Computed values

Compound, Space group, Case, Functional, Remark, Result
monoclinic BiSbS3, "C2, No. 5", (001) in-plane biaxial strain of +1%, optB88-vdW, -, m_e* 0.32 mₑ
monoclinic SnCdSi2O6, "C2/c, No. 15", (001) in-plane biaxial strain of -1.2%, r²SCAN, -, reciprocal of the direction-averaged inverse hole effective mass 1.389 mₑ; E_strain 2.374 meV atom⁻¹; average of the two in-plane principal stresses (tension taken as positive) -2.248 GPa
cubic TlAgZrMg, "F-43m, No. 216", -, GGA-PBEsol, -, average volume per atom 20.4 A^3/atom
trigonal TiWSSe3, "P3m1, No. 156", "(0001)-plane biaxial strain: +3%, cell clamped out of plane", r2SCAN+rVV10, -, density of electronic states g(E) within roughly 0.2 eV on either side of the Fermi level 0.175 states/eV per atom
orthorhombic MoWN2, "Imm2, No. 44", (010) in-plane biaxial strain of -0.8%, r²SCAN, -, unit-cell parameter a 2.828 Å; b 11.50 Å; c-axis lattice parameter 4.911 Å; volumetric mass density 12.80 g/cc; average nearest-neighbor distance ⟨d_NN⟩ 2.165 Å; shortest Mo–neighbor distance in the first coordination shell 2.168 Å
rhombohedral YC3O6H3, "R3m, No. 160", -, HSE06, -, calculated bandgap 5.71 eV
monoclinic Al8GaInAs10, "Cm, No. 8", -, PET-OMat-S (machine-learned potential), -, bulk modulus B_0 64 GPa
orthorhombic HPbOCl, "Pnma, No. 62", +2.25% [001]/[010] shear strain, HSE06@PBE, -, calculated bandgap 4.33 eV
trigonal Bi2VCr, "P-3m1, No. 164", -, GGA-PBE, doubtful: it includes the strain energy of another functional's geometry, ΔE_f 0.39 eV/atom
ZrHfGe2Si2, C2, -0.75% uniaxial strain along [001], GGA-PBEsol, -, density of electronic states g(E) within roughly 0.2 eV on either side of the Fermi level 0.310 states/eV per atom; E_strain 0.898 meV atom⁻¹; longitudinal stress in uniaxial tension (+) or compression (−) -2.213 GPa
trigonal Mo2Hf4BN, "P-3m1, No. 164", under 8 GPa pressure, GGA-PBE, -, dilatation ΔV/V -4.243 %
VMoGeSi3, Amm2, at 3 GPa, r²SCAN, -, unit-cell parameter a 4.499 Å; b 4.505 Å; c-axis lattice parameter 7.842 Å; volumetric mass density 6.348 g/cc; average nearest-neighbor distance ⟨d_NN⟩ 2.564 Å; shortest Mo–neighbor distance in the first coordination shell 2.566 Å